Computed values

crystal, symmetry, case, method, remark, result
Nb2V2CN3, P3m1, "neutral vacant carbon site (Va_C), 32-atom simulation cell", HISS+SOC, -, density of electronic states g(E) within roughly 0.4 eV on either side of the Fermi level 0.266 states/eV per atom
MgYAgAu, I4/mmm, -, r2SCAN+SOC, -, density of electronic states g(E) within roughly 0.4 eV on either side of the Fermi level 0.492 states/eV per atom; enthalpy of mixing ΔH_mix from the P4/mmm end members MgYAu2 and MgYAg2 -13.58 meV per atom
Hf3Se2Te4, P3m1, "neutral Te-on-Se antisite (site 2 of 2), 36-atom cell", rev-vdW-DF2, doubtful, density of electronic states g(E) within roughly 0.4 eV on either side of the Fermi level 0.239 states/eV per atom
VIrCo, P63/mmc, -, vdW-DF3-opt1, -, density of electronic states g(E) within roughly 0.4 eV on either side of the Fermi level 0.765 states/eV per atom
TiNb3, P4/mmm, "zirconium-on-titanium substitution (ZrTi), 1 of 8 replaced", HSE, -, density of electronic states g(E) within roughly 0.4 eV on either side of the Fermi level 1.238 states/eV per atom
Zr2Pt9Sn, P4/mmm, "neutral Sn-on-Pt antisite (site 2 of 4), 24-atom cell", r2SCAN+SOC, -, density of electronic states g(E) within roughly 0.4 eV on either side of the Fermi level 0.500 states/eV per atom
InGa5N5Sb, P3m1, "C substituting for N (site 3 of 5), 1 in 15", r²SCAN, -, density of electronic states g(E) within roughly 0.4 eV on either side of the Fermi level 0.155 states/eV per atom
Ba2Mg3In4Al, P-4m2, -, HSE03, -, density of electronic states g(E) within roughly 0.4 eV on either side of the Fermi level 0.395 states/eV per atom
Fe6Al2B, P-62m, "neutral boron-on-aluminum antisite defect (BAl), 27-atom simulation cell", r²SCAN, -, density of electronic states g(E) within roughly 0.4 eV on either side of the Fermi level 0.473 states/eV per atom; spin polarization near the Fermi level -50.51 %; total magnetization of the cell 43.88 μ_B; max. atomic spin moment m_s 2.731 μ_B
Ba5Ga5Sn, P-6m2, "Si substituting for Ga (3-fold site), 1 in 20", HSE03, -, density of electronic states g(E) within roughly 0.4 eV on either side of the Fermi level 0.299 states/eV per atom
SrZn4Si3, P4/mmm, "neutral vacant zinc site (VZn), 32-atom simulation cell", r²SCAN, -, density of electronic states g(E) within roughly 0.4 eV on either side of the Fermi level 0.232 states/eV per atom
WV3SeTe7, R3m, "neutral vacant vanadium site (Va_V) (site 2 of 3), 36-atom simulation cell", HSE, "doubtful: the cells may be in different spin or electronic states, so their differences needn't come from the stated change", density of electronic states g(E) within roughly 0.4 eV on either side of the Fermi level 0.185 states/eV per atom; spin polarization near the Fermi level 4.35 %; total magnetization of the cell 8.04 μ_B; max. atomic spin moment m_s 1.518 μ_B